Computed values

adsorbate-free Mo(110) against non-crystalline Si3N4 with 4.3 NH2 and 4.3 NH per square nanometre, initial uptake of bis(cyclopentadienyl)dihydridomolybdenum after the inhibitor bis(dimethylamino)dimethylsilane (100 Pa; a full layer wherever it stays), 10 Pa precursor partial pressure; transition-state theory on optB88-vdW//r2SCAN+rVV10 (no better than guessing on published processes) (remark: r2SCAN+rVV10 missed its lab check on sticking probabilities; first steps on ideal surfaces, not a film's selectivity; one patch of a glass that a learned potential made; the slab has a lower form; this approach missed its lab check on selectivity; uptake on Mo(110) is rough); log10 of the uptake rate on Mo(110) over that on Si3N4 (150 °C): 4.5; log10 of the uptake rate on Mo(110) over that on Si3N4 (250 °C): 3.7; log10 of the uptake rate on Mo(110) over that on Si3N4 (350 °C): 3.3